Calculated properties

## MgZn$_{3}$Si$_{4}$As$_{8}$ (P1, no. 1)
r²SCAN results
mean atomic volume: 22.0 Å³/atom

## NiCu (P$\bar{6}$m2, no. 187), on the lattice of PdCu
PBEsol+SOC results
magnetization M: 0.13 μ_B/atom

## B2 IrAl (Pm-3m), +2.25% biaxial strain in the (110) plane
GGA-PBEsol results
remark: without LO-TO splitting
highest optical phonon frequency at Γ: 303 1/cm

## K$_{2}$MnCl$_{4}$Br$_{2}$ (I4/mmm, no. 139)
PET-OMat-S (machine-learned potential) results
lowest zone-center optical phonon frequency (negative if imaginary): -26.89 1/cm

## InGa$_{2}$BP$_{3}$Sb (Amm2, no. 38)
HSE results
max. Γ phonon freq. (computed cell): 620.2 1/cm
formation energy referenced to the Amm2 phases of In$_{3}$BP$_{3}$Sb and Ga$_{3}$BP$_{3}$Sb: 0.682 meV atom⁻¹

## ZrGe$_{2}$ (Fddd, no. 70)
HSE results
density of states within about 0.2 eV of the Fermi energy: 0.290 states/eV per atom

## ZrNiCu (I4mm, no. 107)
r²SCAN results
density of states within about 0.2 eV of the Fermi energy: 0.414 states/eV per atom
average v$_{F}$: 4.716 10⁵ m/s

## CoNi$_{2}$AgAl$_{4}$ (P4/mmm, no. 123)
rev-vdW-DF2 results
density of states within about 0.2 eV of the Fermi energy: 0.528 states/eV per atom